Formula & Symmetry & Case & Functional & Remark & Result \\
\hline
tetragonal W$_{2}$IrCo & P4/mmm & - & r2SCAN+rVV10 & - & density of states within about 0.4 eV of the Fermi level 0.531 states/eV per atom \\
SrCaAg & Cmcm & - & optPBE-vdW & - & density of states within about 0.4 eV of the Fermi level 0.913 states/eV per atom \\
trigonal ordered Mo$_{0.5}$W$_{0.5}$Al$_{5}$ & P312 & SL with (m, n) = (1, 1) & mBEEF & - & density of states within about 0.4 eV of the Fermi level 0.179 states/eV per atom \\
rhombohedral NbWB$_{4}$ & R$\bar{3}$m & SL with (m, n) = (2, 2) & MGGAC & - & density of states within about 0.4 eV of the Fermi level 0.245 states/eV per atom \\
tetragonal TaAu$_{4}$Ag & P4/mmm & - & TPSS & - & density of states within about 0.4 eV of the Fermi level 0.439 states/eV per atom \\
orthorhombic Y$_{2}$AuZn & Pmma & - & LDA & - & density of states within about 0.4 eV of the Fermi level 0.778 states/eV per atom \\
Li2YAg & F-43m & - & HSE & - & density of states within about 0.4 eV of the Fermi level 0.818 states/eV per atom \\
cubic LuLa$_{3}$O & Pm$\bar{3}$m & - & GGA-PBEsol & - & density of states within about 0.4 eV of the Fermi level 0.925 states/eV per atom \\
Hf2AgN & P63/mmc & - & LDA+SOC & - & density of states within about 0.4 eV of the Fermi level 0.544 states/eV per atom \\
trigonal TiGaRuIr & P3m1 & SL with (m, n) = (3, 3) & HSE & - & density of states within about 0.4 eV of the Fermi level 0.294 states/eV per atom \\
NbTe2 & P-6m2 & - & r2SCAN+D3(BJ) & - & density of states within about 0.4 eV of the Fermi level 0.747 states/eV per atom \\
rhombohedral Ca$_{2}$La$_{2}$Zn$_{2}$Al & R3m & SL with (m, n) = (4, 4) & r2SCAN+SOC & - & density of states within about 0.4 eV of the Fermi level 0.821 states/eV per atom \\
B19 WIr & Pmma & - & r²SCAN & - & density of states within about 0.4 eV of the Fermi level 0.612 states/eV per atom \\
cubic TmCd$_{3}$ & Pm$\bar{3}$m & - & LDA+U & - & density of states within about 0.4 eV of the Fermi level 1.528 states/eV per atom; spin polarisation near the Fermi level -62.39 %; largest spin moment on one atom 1.171 μB \\
rhombohedral Eu$_{2}$Ir$_{3}$Pt & R$\bar{3}$m & - & SOGGA & - & density of states within about 0.4 eV of the Fermi level 2.474 states/eV per atom; spin polarisation near the Fermi level 77.68 %; largest spin moment on one atom 6.409 μB \\
tetragonal Ta$_{2}$Pd & I4/mcm & - & TM & - & density of states within about 0.4 eV of the Fermi level 0.862 states/eV per atom \\
hexagonal SrHgBi & P6$_{3}$mc & - & optB88-vdW & - & density of states within about 0.4 eV of the Fermi level 0.477 states/eV per atom \\
tetragonal Sr$_{2}$HgSn & P4/mmm & - & AM05 & - & density of states within about 0.4 eV of the Fermi level 0.486 states/eV per atom \\
SrCuGaN & P4/nmm & - & GGA-PBEsol & - & density of states within about 0.4 eV of the Fermi level 0.314 states/eV per atom \\
orthorhombic Sr$_{4}$Hg$_{3}$Ga & Pmm2 & - & rMS-RPBEl & - & density of states within about 0.4 eV of the Fermi level 0.813 states/eV per atom \\
rhombohedral ordered Hf$_{2}$Zr$_{1.5}$Ti$_{1.5}$Rh & R$\bar{3}$m & SL with (m, n) = (1, 1) & MGGAC & - & density of states within about 0.4 eV of the Fermi level 1.097 states/eV per atom \\
orthorhombic ZrV$_{2}$C & Cmcm & - & optB88-vdW & - & density of states within about 0.4 eV of the Fermi level 0.868 states/eV per atom \\
trigonal SnPbTe$_{2}$ & P$\bar{3}$m1 & SL with (m, n) = (1, 1) & r²SCAN & - & density of states within about 0.4 eV of the Fermi level 0.116 states/eV per atom \\
SrNiAu2 & R3m & - & GGA-PBEsol & doubtful: the average over energy may be far from the value at the Fermi level itself, and can even change the other way & density of states within about 0.4 eV of the Fermi level 0.597 states/eV per atom \\